Simulation summary

crystal & symmetry & case & theory & result \\
\hline
Mg₅CdZn₂O₈ (magnesium cadmium zinc oxide) & P4/mmm & - & r2SCAN & hole eff. mass (directional harmonic avg.) 0.634 m0 \\
Ca₂AsPS₆ & R3 & - & MACE-MPA-0+D3(BJ) (machine-learned potential) & V/N 23.0 Å3/atom \\
HfTi2C3 & P-3m1 & at 5 GPa & optPBE-vdW & V/N 12.9 Å3/atom \\
BiSbOS₂ & P4/nmm & ε_biax = -1.5% in the (001) plane & rVV10 & strain energy 5.576 meV atom⁻¹; avg. in-plane stress (+ = tension) -2.785 GPa \\
Ti₂PtAgAl₂ intermetallic & P6̄m2 & - & SCAN+rVV10 & E_form -0.71 eV/atom \\
YNiZn4 & R3m & - & r2SCAN & E_form -0.26 eV/atom \\
SrGa2S2Se2 & Cccm & - & HSE06+BSE & n at 589 nm including e–h interaction 2.556 \\
SnPtS₂Se₂ & C2/m & - & r²SCAN+D3(BJ) & lowest ω_opt(Γ) (< 0 if imaginary) 87.39 1/cm \\